DFT results

We ran r2SCAN on (NH4)2In2B2P4O16(OH)2 in P-1 and found that its electron DOS mass m_de is 0.61 m_0, its conduction band effective density of states N_c at 300 K is 1.2e+19 cm⁻³, its energy difference between the first and second conduction bands is 1.17 eV, its hole mass is 6.6 m_0, its effective hole mass for density of states calculations is 8.3 m_0 and its effective valence band density of states (300 K) is 6e+20 cm⁻³.

We ran r2SCAN+rVV10 on Cs2MgPuBr6 (cesium magnesium plutonium bromide) in Fm-3m and found that its magnitude of the Pu spin magnetic moment with spin-orbit coupling is 5.34 μB and its total spin magnetic moment with spin-orbit coupling is 5.86 μB per formula unit.

We ran r2SCAN on Y2Sc3S7 (yttrium scandium sulfide) in C2/m and found that its spectral position of the reflectivity minimum is 700 nm and its reflectance at the dip is 14 %.

When AgRh2F12 (silver rhodium fluoride) in P-1 is calculated with r2SCAN+rVV10, the Bader volume averaged over Ag sites is 14.9 Å3, the Bader volume averaged over Rh sites is 9.5 Å3 and the Bader volume averaged over F sites is 13.5 Å3.

We ran HSE06 on Na2(HPO3F)2·5H2O in C2/c and found that its calculated band-gap energy is 7.33 eV.

We ran r2SCAN on Cu2Ag3Zn4 intermetallic in C2/m and found that its small-sphere absorption in water over the 400–700 nm range is 23 μm²/μm³ and its small-sphere absorption in water over the 700–1350 nm range is 1.1 μm²/μm³.

When Ba2BiCl in R-3m is calculated with r2SCAN+rVV10, the nearest-neighbour bond length d(Ba–Cl) is 3.40 Å and the nearest-neighbour bond length d(Ba–Bi) is 3.44 Å.

When ZrVGe (zirconium vanadium germanide) in P4/nmm is calculated with r2SCAN, the largest spin magnetic moment in an atom-centered sphere is 0.94 μB.